DFT results

Calculations on ZrTi<sub>6</sub>VN<sub>4</sub> [Amm2] with PBEsol+DMFT yield a maximum PM-phase persistent d-shell moment of 0.283 μB and a max. d-shell μ<sub>inst</sub> of 1.934 μB.
Calculations on a thin (110)-oriented layer of Zr<sub>3</sub>AlN (about 10 Å thick, with zinc in place of the outermost aluminum) with HSE06 hybrid DFT yield a theoretical band gap of 0.0 eV.
With r2SCAN meta-GGA, we obtain for a neutral Rh vacancy (site 3 of 3) in Sr2Rh4CuSb3 [P-4m2] (30-atom cell, from the pure elements) an E<sub>f</sub> of 0.6 eV.
Calculations on Na2PtS2 [Immm] with DFT (PBEsol) yield a volume per atom of 20 Å³/atom.
Calculations on the Pt<sub>4</sub>B(0001) surface [R-3m] (5.3 Å thick film) with MACE-MPA-0 (machine-learned potential) yield a surface formation energy of 1.2 J/m2.
Calculations on the CsCuF<sub>3</sub>(100) surface [I4/mcm] (9.7 Å thick film) with r2SCAN meta-GGA (remark: doubtful) yield a N(E) within ~0.2 eV of E<sub>F</sub> of 0.232 states/eV per atom.
Calculations on Sn incorporated on the Mg sublattice in alpha-Mg<sub>2</sub>C<sub>3</sub> (1 of 12 replaced) with r2SCAN meta-GGA (remark: doubtful: the result may have an error that comes from the set-up or the analysis) yield an average bond length at the dopant site (5 nearest neighbors) of 2.526 Å.
With r2SCAN+D3(BJ)-ATM, we obtain for Cl incorporated on the S sublattice (site 4 of 5) in Cd<sub>2</sub>Zn<sub>5</sub>S<sub>5</sub>Se<sub>2</sub> [R3m] (1 of 15 replaced) a substitution energy E<sub>sub</sub> of 1.2 eV.
With r2SCAN+SOC, we obtain for S incorporated on the Se sublattice in Hf<sub>4</sub>SnC<sub>2</sub>Se [P-6m2] (1 of 4 replaced) a N(E) within ~0.4 eV of E<sub>F</sub> of 0.281 states/eV per atom.
Calculations on the ZrTiPd<sub>2</sub>(110) surface [P4/mmm] (8.7 Å thick film) with DFT (PBEsol) yield an electron work function of 4.0 eV.
With r2SCAN meta-GGA, we obtain for the RaF<sub>2</sub>(110) surface [Fm-3m] (11.2 Å thick film) an electron affinity χ of 0.5 eV.
Calculations on a neutral C interstitial in Sr2CuNi3Sb4 [P-4m2] (30-atom cell, from the pure elements) with r2SCAN+rVV10 (remark: doubtful: it includes the strain energy of another functional's geometry) yield an E<sub>f</sub> of 2.6 eV.